Computed values

Sc2InAlN4 in P4/mmm by LDA => CBM effective mass 0.26 m_0
Mg4ZrZn5 in P4/mmm, (110) surface, 6.8 Å film by WC (remark: doubtful) => density of states N(E) averaged over approximately EF ± 0.2 eV 0.541 states/eV per atom
IrRh2In4 in R-3m, (10-11) facet, 11.5 Å film by r²SCAN => work function 4.19 eV
Pd4Al in P213, (0 0 1) facet, 13.2 Å film by PBEsol => theoretical energy band gap 0.00 eV
CdZn5S2Se4 in P3m1 by HSE06 => lattice parameter a 4.014 Å, cell parameter along the c axis 19.73 Å
Y3PtPd2Sn3 in P-62m, (10-10) facet, 6.4 Å film by r²SCAN => density of states N(E) averaged over approximately EF ± 0.2 eV 0.675 states/eV per atom
HfWO4, film, in (100) orientation,, about 10 Å thick ({110} on the underlying tetragonal axes), with Se for the outermost O by LDA => theoretical energy band gap 0.00 eV
Ta3Pd in Pm-3n, neutral interstitial C atom, 32-atom cell by r2SCAN-L => density of states N(E) averaged over approximately EF ± 0.4 eV 0.903 states/eV per atom